Computed values

* TiSiO4 in Cmmm: HSE06 calculated widest band gap in the vicinity of the Fermi level 2.711 eV, calculated HOMO-LUMO energy gap ΔEHL 2.711 eV
* hexagonal In1 O3 Sc1 in P6_3/mmc, hexagonal, neutral Sc_i, 30-atom supercell: PBEsol maximum host-atom displacement 0.987 angstrom
* orthorhombic Ge1 Se2 Sn1 in Pmc2_1, orthorhombic, 2D form, 1 monolayer: rev-vdW-DF2 (remark: doubtful) conduction band minimum below the vacuum level 3.45 eV
* zinc-blende InN(110), 3.6 Å thin film: LDA valence band maximum below the vacuum level 5.86 eV
* monoclinic Al2 As4 In3 P1 in Cm, monoclinic, neutral P_As (next to 1 Al and 3 In), 30-atom supercell: HSE06@PBE calculated widest band gap in the vicinity of the Fermi level 1.202 eV, calculated HOMO-LUMO energy gap ΔEHL 1.202 eV
* monoclinic Ge1 Hf2 O6 in C2, monoclinic: MACE-MPA-0 (machine-learned potential) atomic volume 17.4 A^3/atom
* monoclinic Ga3 In1 N4(010) in Cm, monoclinic, 5.0 Å thin film: r2SCAN conduction band minimum below the vacuum level 4.53 eV
* BaPtSi3 in I4mm: r2SCAN mean density of states in a window of roughly ±0.2 eV centred on EF 0.317 states/eV per atom
* L12 FeNi3 in Pm-3m, cubic: PBEsol calculated bandgap energy 0.00 eV
* chalcopyrite MgSiN2(110) in I-42d, tetragonal, 4.9 Å thin film: PBE valence band maximum below the vacuum level 4.99 eV
* monoclinic P2 Pt1 Se6 Sn1 in C2, monoclinic, 2D form, 2L: r2SCAN valence band maximum below the vacuum level 5.56 eV
* TiTa2NbO8 in C2/m: r2SCAN heat of formation -2.93 eV/atom
* rhombohedral Ga1 In3 O6 in R3, rhombohedral, Sn_In (site 3 of 3), 1 of 12 replaced: revPBE (remark: doubtful: it includes the strain energy of another functional's geometry) energy of substitution 0.46 eV
* trigonal As2 B3 Sb1 in P3m1, trigonal: revTPSS (remark: doubtful: it includes the strain energy of another functional's geometry) heat of formation 0.18 eV/atom
* trigonal C1 Ge1 Si4 in P3m1, trigonal, neutral O_i, 24-atom supercell, referenced to the pure elements: MACE-MPA-0 (machine-learned potential) ΔEf -2.33 eV
* triclinic S1 Sb4 Te5 in P1, triclinic, neutral V_Sb (site 2 of 4), 30-atom supercell, referenced to the pure elements: revPBE+D3(BJ) (remark: doubtful: it includes the strain energy of another functional's geometry) ΔEf 1.95 eV
* Au2InGa2 in P63/mmc, (0001) surface, 6.6 Å film: PBE surface formation energy 0.59 J/m2
* rock-salt BaTe in Fm-3m, S substituting for Te, 1 in 16: PBEsol calculated widest band gap in the vicinity of the Fermi level 1.465 eV, calculated HOMO-LUMO energy gap ΔEHL 1.465 eV
* SnSi3 in P-3m1, Ge substituting for Si (next to 4 Si), 1 in 24: r2SCAN energy of substitution -0.05 eV
* orthorhombic Nb2 P3 Ta1 in Fdd2, orthorhombic, Zr_Ta, dopant: Zr, 25%: rev-vdW-DF2 calculated HOMO-LUMO energy gap ΔEHL 0.000 eV
* monoclinic Al3 Cu1 in C2/m, monoclinic: PBE mean density of states in a window of roughly ±0.2 eV centred on EF 0.345 states/eV per atom, mean Fermi velocity ⟨vF⟩ 11.14 10⁵ m/s
* orthorhombic Ge1 O8 Si2 Sn1 in Cmmm, orthorhombic, neutral V_Si, 24-atom supercell, referenced to the pure elements: SevenNet-0+D3(BJ) (machine-learned potential) ΔEf 14.10 eV
* monoclinic Bi2 S1 Sb2 Se1 Te4 in Cm, monoclinic: PBE+D3(BJ) atomic volume 30.1 A^3/atom
* trigonal C1 Hf1 Mo1 in P3m1, trigonal: PBE mean density of states in a window of roughly ±0.2 eV centred on EF 0.660 states/eV per atom, mean Fermi velocity ⟨vF⟩ 2.100 10⁵ m/s, shear modulus (VRH average) 59.41 GPa, Hill-averaged Young's modulus 162.9 GPa, elastic constant C11 372.8 GPa, elastic constant C12 136.5 GPa